DFT results

We ran DFT (r2SCAN) on an ordered alloy with C on 1 of 16 Si sites in Si [Fd-3m] (neutral Si15C cell of symmetry F-43m, in tension along [111], other stresses relaxed) (remark: the structure may change to another form before the highest stress) and found that its tensile stress (true) at 20% extension is 17.2 GPa, its tensile stress (true) at 22.5% extension is 17.1 GPa and its tensile stress (true) at 25% extension is 16.4 GPa.
We ran RPBE on an ordered alloy with Ge on 1 of 8 Al sites in AlN [P63mc] (wurtzite structure, neutral Al7GeN8 cell of symmetry P3m1, in tension along [0001], other stresses relaxed) and found that its tensile stress (true) at 1% extension is 2.46 GPa, its tensile stress (true) at 2.5% extension is 6.22 GPa, its tensile stress (true) at 5% extension is 12.4 GPa, its tensile stress (true) at 7.5% extension is 18.1 GPa, its tensile stress (true) at 10% extension is 22.9 GPa and its tensile stress (true) at 12.5% extension is 25.9 GPa.